{"formula": "HfO2", "sg": "Pca21", "case": "N on O's site, charge +2, spin 1/2, on the O site with 3 Hf at a mean 2.10 Å, about C1 symmetry, nucleus: Hf with 7 O at 2.03 to 2.42 Å, 3.22 Å from the atom with the most spin", "xc": "HSE", "remark": "the electron may be partly the host's own; the isotropic part lacks core polarization", "smallest-magnitude principal value of the ¹⁷⁷Hf hyperfine tensor [MHz]": 16.1, "¹⁷⁷Hf HFC principal value Aii (second largest in magnitude) [MHz]": 16.3, "principal component of A(¹⁷⁷Hf) with the largest absolute value [MHz]": 22.4}
{"formula": "polar o-ZrO2 with 6.25% of the cations replaced by Ti", "case": "(111) film at -1% biaxial strain, one quasi-random Zr30Ti2O64 cell, uniform polarization reversal with oxygen crossing the cation planes, through Pbcm", "xc": "GGA-PBEsol", "remark": "the same calculation in r2SCAN+rVV10 missed its lab check; real films switch at far lower fields", "Ec,int from the path's maximum slope, forward direction [MV/cm]": 13.2, "intrinsic Ec from the steepest slope of the path (backward) [MV/cm]": 13.2}
{"formula": "amorphous In-Ga-Zn oxide (In:Ga:Zn = 3:1:1)", "case": "H atom (of a hydroxyl; nearest O at 0.983 and 1.73 Å; its O has In at 2.07 Å (which has 5 O), In at 2.26 Å (7 O)) at interstitial H (charge -1; as a hydroxyl; nearest metals In at 2.4 Å, In at 2.5 Å, In at 2.9 Å, Ga at 2.9 Å and Ga at 3.3 Å)", "xc": "r²SCAN", "remark": "such values missed their lab check, which had only other elements; a learned potential made the glass; metals trap two of the electrons, and in HSE06 such forms are almost never as stable as charge +1", "²H QCC (C_Q) [MHz]": 0.240, "asymmetry ηQ of the quadrupole coupling tensor": 0.11}
{"formula": "InGaZnO4 with an amorphous structure", "case": "O atom (bonded to 2 In, 1 Ga and 1 Zn; 2.72 Å from the defect) at an O vacancy holding two H (charge 0; as two H on metals; the missing O was bonded to 1 Ga and 3 Zn; nearest metals Zn at 1.7 Å, Zn at 1.9 Å, Zn at 2.5 Å, Ga at 3.1 Å and In at 3.4 Å)", "xc": "r²SCAN", "remark": "not checked against measurements; a learned potential made the glass; with the core hole its sign may differ", "initial-state O 1s core-level binding energy shift relative to the O average in the defect-free film [eV]": 0.49, "O 1s BE shift (initial state only, same atom, defective minus pristine) [eV]": -0.03}
{"formula": "gaseous SbH2(SH)", "case": "name: dihydrido(sulfanyl)antimony", "xc": "binary-encounter-Bethe (BEB) theory on Hartree-Fock orbitals with an ωB97M-V threshold", "remark": "not checked against measurements", "70 eV total electron ionisation (EI) cross-section [Å²]": 9.46, "100 eV total electron ionisation (EI) cross-section [Å²]": 8.67, "200 eV total electron ionisation (EI) cross-section [Å²]": 6.31, "500 eV total electron ionisation (EI) cross-section [Å²]": 3.46, "1000 eV total electron ionisation (EI) cross-section [Å²]": 2.03}
{"formula": "the gas-phase reaction ZnCl2(CO) → ZnCl2 + CO", "xc": "PBE0-D3(BJ)", "remark": "not checked against measurements", "bond dissociation enthalpy (BDE) at 298 K [kJ/mol]": 16.9, "reaction entropy at 298 K and 1 bar [J/(mol K)]": 99}
{"formula": "zinc monoxide", "sg": "P6_3mc", "case": "intrinsic I2 fault on the (0001) plane, under 3% tensile strain along the plane's normal, counting the work against that constant stress", "xc": "r²SCAN", "expansion normal to the fault plane [angstrom]": 0.02, "−eΔφ across the fault, going toward the cation face (φ = electrostatic potential) [eV]": -0.119}
{"formula": "aqueous-phase Si–N bond cleavage by H2O, aided by ethylenediamine, in the SiN_x model cluster SiF3-N(SiH3)2", "case": "3 further explicit waters, etchant at 1 mol/L, associative path", "xc": "r²SCAN-D4/SMD//B3LYP-D4", "remark": "this method missed its lab check", "free energy of the adduct INT4 relative to the isolated reactants at 25 °C [kJ/mol]": -35.6, "ΔG of TS5 (Si–N cleavage) vs. separated reactants at 25 °C [kJ/mol]": -32.8, "G(product complex) − G(separated reactants) at 25 °C [kJ/mol]": -86.2}
{"formula": "zinc-blende GeSi", "sg": "F-43m", "case": "interstitial F", "xc": "DD-RSH-CAM", "remark": "a lower state may be missing; this method missed its lab check", "most positive stable charge state [e]": 1, "lowest stable charge state [e]": -1}
{"formula": "alpha-aluminum(III) oxide", "sg": "R-3c", "case": "point defect C_O, charge +3, spin 1/2, about C1 symmetry, nucleus: Al with 5 O at 1.76 to 2.07 Å and 1 C at 2.16 Å, 2.16 Å from the atom with the most spin", "xc": "PBEsol on HSE06 geometries", "∫(ρ↑ − ρ↓) dV over the atom's Voronoi cell [electrons]": 0.038}
{"formula": "Ni_2 on TiN(111) whose next N layer is fully replaced by O", "case": "unreacted with the surface", "xc": "RPBE", "remark": "the same calculation in r2SCAN+rVV10 missed its lab check; rests on an intact structure that is metastable against reacting with the surface; an idealized termination", "energy of the heaped or upright form less the flat-lying form [eV]": 0.30}
{"formula": "F-terminated m-ZrO2(-111) (18.0 F nm⁻²)", "case": "ligand transfer F* + HBr → Br* + HF, which hands Br to a top Zr atom (originally bonded to 5 F and 3 O), 1.33 nm² cell", "xc": "ωB97M-V//r²SCAN+rVV10", "remark": "r2SCAN+rVV10 missed its lab check on barriers; a higher saddle may lie on the way; no saddle was found; the ligand ends on another atom; the starting site has a lower form; the surface is metastable, as it has a lower form", "effective activation energy Ea,eff (largest uphill climb from any state to a later one, desorption included) [eV]": 0.67}
{"formula": "amorphous In-Ga-Zn oxide (In:Ga:Zn = 2:1:2)", "case": "O atom (bonded to 1 In and 3 Zn; 3.57 Å from the defect) at an O vacancy (charge +2; the missing O was bonded to 1 Ga and 3 Zn; nearest metals Ga at 2.1 Å, Zn at 2.2 Å, Zn at 2.3 Å, Zn at 2.7 Å and Zn at 3.2 Å)", "xc": "r²SCAN", "remark": "not checked against measurements; a learned potential made the glass; includes a lasting rearrangement of the glass; without the cell's charged background, about 0.2 eV higher per unit of positive charge; with the core hole its sign may differ", "initial-state O 1s core-level binding energy shift relative to the O average in the defect-free film [eV]": 0.25, "O 1s BE shift (initial state only, same atom, defective minus pristine) [eV]": 0.08}
{"formula": "isolated He⁰–La⁰ atom pair", "case": "lowest electronic state found, relative to the separate atoms", "xc": "scalar-relativistic r²SCAN", "remark": "not checked against measurements", "two-body interaction energy at 0.35 Å separation [eV]": 670.1, "two-body interaction energy at 0.4 Å separation [eV]": 485.8, "two-body interaction energy at 0.45 Å separation [eV]": 363.6, "two-body interaction energy at 0.5 Å separation [eV]": 277.9}
{"formula": "titanium trialuminide", "sg": "I4/mmm", "case": "freestanding 0.65-nm-diameter nanowire oriented along the [100] direction, D022 structure, 8 atoms per repeat, as Al6Ti2, 300 K, current along the wire", "xc": "RPBE on rescaled r²SCAN geometries", "remark": "not checked against measurements", "ballistic conductance Gb with EF shifted by -0.2 eV [G₀]": 3.65, "ballistic conductance Gb with EF shifted by -0.1 eV [G₀]": 2.86, "ballistic conductance Gb with EF shifted by +0.1 eV [G₀]": 2.31, "ballistic conductance Gb with EF shifted by +0.2 eV [G₀]": 2.30}
{"formula": "PCl3 adsorbed on the clean RuAl(110) surface", "case": "coverage 1.00 per nm², intact", "xc": "rev-vdW-DF2", "remark": "the same calculation in r2SCAN+rVV10 missed its lab check; at best metastable, as a reacted form is lower in r2SCAN+rVV10", "adsorbate binding energy Eb (more negative = stronger binding) [eV]": -2.44}
{"formula": "α-cristobalite SiO2(101) with 4.9 single Si-OH groups per nm²", "case": "reaction O-Si(SiCl3)Cl2* + H2O + H2O → O-Si(SiCl3)Cl(OH)* + HCl + H2O (co-reactant's ligand exchange; following O-H* + Si2Cl6 → O-Si(SiCl3)Cl2* + HCl; the grafted Si is bonded to one O of the surface; SiCl3 = trichlorosilyl), 1.63 nm² cell", "xc": "transition-state theory on ωB97M-V//r²SCAN+rVV10", "remark": "r2SCAN+rVV10 missed its lab check on barriers; the products lie above the transition state", "log10[k(100 °C)/s⁻¹], starting from the adsorbed state": 2.9, "log10[k(200 °C)/s⁻¹], starting from the adsorbed state": 4.6, "log10[k(300 °C)/s⁻¹], starting from the adsorbed state": 5.7, "log10[k(400 °C)/s⁻¹], starting from the adsorbed state": 6.5}
{"formula": "gaseous IrH(SiH3)Cl(CO)2", "xc": "ωB97X-D3(BJ)", "molecular dipole moment [D]": 2.86}
{"formula": "gaseous ScH(NHMe)2", "case": "name: hydridobis(methylamido)scandium", "xc": "r²SCAN-D4//ωB97X-D3(BJ)", "remark": "not checked against measurements", "vertical ionization potential [eV]": 7.91, "adiabatic ionization potential with rearrangement of the cation [eV]": 6.48, "EA_ad [eV]": 0.36, "anion vertical electron detachment energy (VEDE) [eV]": 0.63}
{"formula": "the reaction Ni(iPr-dad)2(g) + 3 SiH2I2(g) → NiSi2(s) + 2 CH3CN(g) + SiI2(g) + 5 C2H2(g) + 2 HCN(g) + 8 H2(g) + 4 HI(g)", "case": "iPr-dad: 1,4-diisopropyl-1,4-diazabutadiene", "xc": "ωB97M(2) with measured sublimation enthalpies and rev-vdW-DF2's formation energy of the solid", "remark": "the same calculation in ωB97M-V missed its lab check", "298 K reaction enthalpy [eV]": 19.38}
{"formula": "cubic indium monophosphide", "sg": "F-43m", "case": "point defect H_P, neutral, H relaxed off the site, like an interstitial beside a vacancy, 1e20 defects/cm³", "xc": "PBEsol (partly with r²SCAN force constants) + T-matrix and Boltzmann transport", "remark": "the same calculation in r2SCAN missed its lab check", "lattice thermal conductivity suppression (1 − κL/κL,0) at 300 K [%]": 70, "additional thermal resistivity at 300 K [m K/kW]": 46}
{"formula": "zinc blende gallium monoarsenide", "sg": "F-43m", "case": "point defect Mo_Ga", "xc": "DD-RSH-CAM", "most positive stable charge state [e]": 1, "lowest stable charge state [e]": -1}
{"formula": "CH3NC(CH3)NCH2* + O* → CH3NC(CH3)NCH* + OH* on Rh(111)", "xc": "RPBE//rev-vdW-DF2", "transition-state energy relative to the separately adsorbed reactants [eV]": 1.39}
{"formula": "Cu2O(100) with 5.6 bridging OH/nm² (model of native copper oxide)", "case": "tetrakis(dimethylamido)zirconium adsorbed, 1.43 nm² cell", "xc": "r²SCAN+rVV10", "remark": "not checked against measurements; includes a rearrangement of the surface", "adsorption energy for molecular (undissociated) adsorption, negative if favorable [eV]": -1.81}
{"formula": "gas-phase reaction WCl5 + H2O → WCl4(OH) + HCl", "xc": "ωB97M(2)//PBE0-D3(BJ)", "remark": "not checked against measurements; spin-orbit coupling is treated only roughly; the barrier from the reactants' complex may be much higher", "apparent enthalpy barrier of the single step at 298 K, relative to infinitely separated reactants [kJ/mol]": 8.8}
{"formula": "a-Si3N4 with 4.3 NH2/nm² and 4.3 NH/nm²", "case": "reaction N-H* + ZrCp(NMe2)3 → N-Zr(C5H5)(NMe2)2* + HNMe2 (ZrCp(NMe2)3 = (cyclopentadienyl)tris(dimethylamido)zirconium), 1.16 nm² cell", "xc": "r²SCAN+rVV10", "remark": "its edge-sharing tetrahedra may be unusually reactive; one patch of a glass that a learned potential made; the slab has a lower form", "d_Zr-N (new bond, product state) [angstrom]": 2.11}
{"formula": "amorphous In-Ga-O with In:Ga = 1:5", "case": "Ga atom (neighbours O at 1.90, 1.92, 1.97 and 2.01 Å; nearest metal Ga at 2.90 Å; 1.92 Å from the defect) with the most spin in its sphere at an O vacancy (charge +1; the missing O was bonded to 3 Ga; nearest metals Ga at 1.7 Å, Ga at 1.9 Å, Ga at 2.2 Å, Ga at 3.4 Å and Ga at 3.5 Å)", "xc": "r²SCAN", "remark": "not checked against measurements; a learned potential made the glass; this method's Ga and In couplings were 30 to 70% too small in two measured radicals; the isotropic part lacks core polarization; this form is never the stable one in HSE06", "isotropic ⁶⁹Ga hyperfine interaction A_iso [MHz]": 1279, "⁶⁹Ga principal hyperfine coupling (smallest in magnitude) [MHz]": 1225, "⁶⁹Ga hyperfine coupling Ayy (intermediate-magnitude principal value) [MHz]": 1227, "principal value of A(⁶⁹Ga) with the largest magnitude [MHz]": 1386}
{"formula": "N solute atom at the Σ9 (114) symmetric tilt grain boundary about the [1-10] axis in body-centred cubic Mo", "case": "one solute atom per 0.84 nm²", "xc": "r²SCAN", "remark": "this method missed its lab check", "segregation energy from interstitial solution in bulk molybdenum to the energetically most favourable site (negative if bound) [eV]": -2.25}
{"formula": "c-[C(CH)CHCHCHCH]* + O* → c-[C(C)CHCHCHCH]* + OH* on Ru(0001)", "xc": "harmonic transition-state theory on RPBE//rev-vdW-DF2", "log10 of the forward rate constant in s⁻¹ at 200 °C, per site at unit coverages": -1.2, "log10 of the forward rate constant in s⁻¹ at 300 °C, per site at unit coverages": 1.3, "log10 of the forward rate constant in s⁻¹ at 400 °C, per site at unit coverages": 3.1, "lg(k_rev/s⁻¹) at 300 °C, site-normalised, unit coverages": 4.9}
{"formula": "(2×2) phase of fcc-site O on Ir(111) at 1/4 ML coverage", "case": "O atom (in O2; bonded to O, and to 2 Ir of the surface) of reacted O3 (split into O2 (on Ir) and O (on Ir)), coverage 0.98 per nm²", "xc": "RPBE ΔSCF on r²SCAN+rVV10 geometries", "remark": "not checked against measurements; other products may be lower", "change in O 1s binding energy from that of O bonded to O in O3 vapour, after adding the surface's pre-adsorption work function [eV]": -4.76}
{"formula": "Mg and Ta co-doped wurtzite AlN (25% and 12.5% of cation sites, respectively)", "case": "(0001) film at +1% biaxial strain, one quasi-random Al30Mg12Ta6N48 cell", "xc": "r²SCAN+rVV10", "remark": "not checked against measurements", "κ⊥ (static, perpendicular to c, fixed strain)": 9.01, "κ33 (static, fixed strain)": 11.67}
{"formula": "β-dimolybdenum nitride", "case": "r2SCAN structure", "xc": "r²SCAN with spin–orbit coupling", "remark": "the lattice has imaginary phonons at 295 K in one or more functionals", "ρλ along the a axis at constant λ [×10⁻¹⁶ Ω m²]": 7.93, "(ρ₀λ)_c, constant mean free path [×10⁻¹⁶ Ω m²]": 9.00, "product of bulk resistivity and electron mean free path ρ0λ (constant λ, conductivity averaged over directions) [×10⁻¹⁶ Ω m²]": 8.26}